First-principles data

| Crystal | Symmetry | Case | Method | Remark | Result |
|---|---|---|---|---|---|
| BaIrNiZn | R3m, #160 | - | MACE-MPA-0 (machine-learned potential) | - | lowest zone-centre optic mode frequency (negative when imaginary) 45.58 cm-1 |
| La2MnIr3Si4 | P-4m2 | neutral Mn-on-La antisite, 30-atom cell | HISS | - | electronic density of states near the Fermi level (within about 0.4 eV) 0.398 states/eV per atom; spin polarization near the Fermi level 0.75 %; total magnetic moment per cell 16.16 μB; largest on-site spin moment 4.524 μB |
| Ag₃GeMg₄ | R3̄m, #166 | - | SevenNet-l3i5 (machine-learned potential) | - | enthalpy of formation -0.2 eV atom⁻¹ |
| Al₂As₇Ga₅ | Imm2, #44 | Vac_Al[0] defect, 28-site supercell | r²SCAN | - | average displacement of first-nearest-neighbor atoms away from the defect site -0.179 Å; max. displacement of host atoms 0.283 Å |
| (110) CrO₄Pd surface | I4₁md, #109 | film thickness 8.9 Å | GGA-PBEsol | - | electron work function 6.2 eV |
| AlRu₆Zr₅ | Immm, #71 | Vac_Zr[0] defect (site 3 of 3), 24-atom supercell, elemental reference states | GGA-PBEsol | - | formation energy 4.7 eV |
| AlNiSc₂ | - | (110) slab, approx. thickness 9 Å, Mg instead of the outermost Al | LDA | - | electronic density of states near the Fermi level (within about 0.2 eV) 0.932 states/eV per atom |
| BaF₅La | C2/c, #15 | La_Ba[0] defect, 28-site supercell | HSE03 | - | theoretical maximum bandgap in the neighbourhood of the Fermi energy 7.066 eV; theoretical occupied-unoccupied gap 1.628 eV; total magnetic moment per cell 1 μB; largest on-site spin moment 0.200 μB |
| CuGaY₄Zn₂ | R3̄m, #166 | Mg_Zn defect, 1 of 8 replaced | r2SCAN+SOC | - | substitutional energy 0.7 eV |
| Br₂ClCs₄H | P2/m, #10 | I_Cl defect, 1 of 4 replaced | SevenNet-l3i5+D3(BJ) (machine-learned potential) | - | substitutional energy 0.9 eV |
| rubidium copper trichloride | C2/c, #15 | Vac_Cu[0] defect (site 1 of 2), 40-site supercell | HSE06 | - | theoretical maximum bandgap in the neighbourhood of the Fermi energy 0.942 eV; theoretical occupied-unoccupied gap 0.942 eV; total magnetic moment per cell 5 μB; largest on-site spin moment 0.656 μB |
| Ba₄I₅P | C2/m, #12 | - | r²SCAN | doubtful | average electron effective mass 0.55 m_e |
| AlGe₂O₆Ta | - | Bi_Ge defect in a sheet, 1 of 6 replaced | rSCAN | doubtful | ionisation energy 3.7 eV |
| In₂SSe₂ | C2/m, #12 | 2D sheet, layer number N = 1 | r2SCAN+rVV10 | - | enthalpy of formation -0.6 eV atom⁻¹ |
| (101̄1) AgAu₂Sn₄ surface | R3̄m, #166 | film thickness 11.6 Å | r2SCAN-L | - | electron work function 4.2 eV |
| BiSbU | P4/nmm, #129 | As_Bi defect, 1 of 8 replaced | MACE-MPA-0 (machine-learned potential) | - | substitutional energy -0.4 eV |
| Al₄Co₂CuNi | Amm2, #38 | Vac_Al[0] defect (site 2 of 2), 32-site supercell | HSE06 | - | electronic density of states near the Fermi level (within about 0.4 eV) 0.333 states/eV per atom |
| Mg₂PtSiSr | I4mm, #107 | Au_Pt defect, 1 of 5 replaced | HSE06 | - | substitutional energy 0.7 eV |
| vanadium disilicide | P3₂12, #153 | - | GGA-PBEsol | - | electronic density of states near the Fermi level (within about 0.4 eV) 0.470 states/eV per atom |
| Al₂As₇In₅ | I4̄m2, #119 | Hg_In defect (site 1 of 3), 1 of 10 replaced | GGA-PBEsol | - | theoretical occupied-unoccupied gap 0.000 eV |
| InGa5Sb6 | R3 | Se substituting for Sb (site 4 of 4), 1 in 24 | mBEEF | doubtful: it includes the strain energy of another functional's geometry | substitutional energy 0.3 eV |
| GaAlS3 | Pnma | neutral Al-on-Ga antisite, 40-atom cell | HSE06 | - | theoretical maximum bandgap in the neighbourhood of the Fermi energy 3.827 eV; theoretical occupied-unoccupied gap 3.827 eV |
| S₅Se₅Sn₄Ti | - | Vac_Se[0] defect (site 1 of 5) in a sheet, 30-site supercell | HISS | - | theoretical maximum bandgap in the neighbourhood of the Fermi energy 1.138 eV; theoretical occupied-unoccupied gap 1.138 eV |
| La₂NiRu₃ | R3̄m, #166 | Hf_La defect, 1 of 8 replaced | r²SCAN | - | electronic density of states near the Fermi level (within about 0.4 eV) 0.865 states/eV per atom |
| CdCu₂S₂SiTe₂ | C2, #5 | Sb_Te defect, 1 of 8 replaced | r2SCAN+SOC | doubtful: it includes the strain energy of another functional's geometry | substitutional energy 1.1 eV |
| FeO₆Rb₂Se₂ | R3̄m, #166 | In_Fe defect, 1 of 4 replaced | GGA-PBEsol | - | total magnetic moment per cell 11 μB; largest on-site spin moment 3.307 μB |
| IrSn | P3̄m1, #164 | Hf_Sn defect, 1 of 18 replaced | BEEF-vdW | - | electronic density of states near the Fermi level (within about 0.4 eV) 0.426 states/eV per atom |
| AlCuGa₂IrNi | I4mm, #107 | - | r²SCAN | - | electronic density of states near the Fermi level (within about 0.4 eV) 0.275 states/eV per atom; ΔH_mix relative to IrNiCuAl₃ (P4mm) and IrNiCuGa₃ (P4mm) 8.925 meV per atom |
| Y4SnC2Bi | P-6m2 | (11-20) surface, 5.4 Å film | HISS | - | theoretical energy band gap 0.0 eV |
| BiNb₂SbZr₂ | Cmcm, #63 | - | HSE06 | - | electronic density of states near the Fermi level (within about 0.4 eV) 0.420 states/eV per atom; Γ-point frequency of the computational cell's topmost phonon branch 246.2 cm-1 |
| (112̄0) AsGa₃InP₃ surface | R3m, #160 | film thickness 7.9 Å | HSE06 | - | EA 3.8 eV |
| MnCo3Ga4 | P4/mmm | - | GGA-PBEsol | - | enthalpy of formation -0.3 eV atom⁻¹ |